Calculated properties

Crystal, Symmetry, Functional, Remark, net spin moment [μ_B/atom]
bcc vanadium, -, r2SCAN, -, 0.00
CoTi2O2(PO4)2, P21/c, r2SCAN+U, the magnetic order is undecided, 0.20